First-principles data

According to r2SCAN meta-GGA, K2NaAlP2 (Ibam) has a modulus of rigidity (G) of 18 GPa and a Young's modulus E of 45 GPa. According to r2SCAN meta-GGA, NiUGe (Pnma) has a modulus of rigidity (G) of 58 GPa and a Young's modulus E of 143 GPa. According to GGA-PBEsol, rock-salt ScS (Fm-3m) has a modulus of rigidity (G) of 58 GPa and a Young's modulus E of 149 GPa. According to r2SCAN meta-GGA, Ta3TiN4 (Pm-3m) has a modulus of rigidity (G) of 153 GPa and a Young's modulus E of 399 GPa. At the r2SCAN meta-GGA level, Ga3ZnON3 (Pmn2_1) shows a modulus of rigidity (G) of 93 GPa and a Young's modulus E of 238 GPa. At the r²SCAN+rVV10 level, InGeAs (Imm2) shows a modulus of rigidity (G) of 34 GPa and a Young's modulus E of 87 GPa. In experiments on GeO2 (amorphous, vitreous), the shear modulus is 18.9 GPa (77 K) and the Young's modulus is 45 GPa (77 K). At the r2SCAN meta-GGA level, alpha-quartz GeO2 (P3_121) shows a modulus of rigidity (G) of 27 GPa and a Young's modulus E of 67 GPa. At the r2SCAN meta-GGA level, NpCdO4 (C2/m) shows a modulus of rigidity (G) of 44 GPa and a Young's modulus E of 120 GPa. According to r²SCAN+rVV10, K2Si2S5 (C2/c) has a modulus of rigidity (G) of 9 GPa and a Young's modulus E of 24 GPa. According to GGA-PBEsol, AlY2Ge3 (Pnma) has a modulus of rigidity (G) of 45 GPa and a Young's modulus E of 113 GPa. According to r²SCAN+rVV10, BaCeN2 (P63/mmc) has a modulus of rigidity (G) of 46 GPa and a Young's modulus E of 122 GPa. According to r²SCAN+rVV10, AlCdCuS3 (Cm) has a modulus of rigidity (G) of 27 GPa and a Young's modulus E of 72 GPa.